Simulation summary

When C9H7N5 in P-1 (at 3 GPa) is calculated with GW (G0W0@r2SCAN), the theoretical energy gap is 5.86 eV.